Within PET-OMAD-S (machine-learned potential), SnZn₄SeTe₄ (space group R3m, rhombohedral) is found to have a formation energy of -0.21 eV/atom. Within MACE-MPA-0 (machine-learned potential), a two-dimensional (2D) nanosheet of gallium selenide is found to have a formation energy of -0.61 eV/atom. Within LAK, Ti₂NbVSi₈ (space group C222, orthorhombic) (remark: doubtful: it includes the strain energy of another functional's geometry) is found to have a formation energy of -0.41 eV/atom. Within PW91, TiRuP (space group P6̄2m, hexagonal) (P = 2 GPa) is found to have a volume of 13.8 Å³/atom.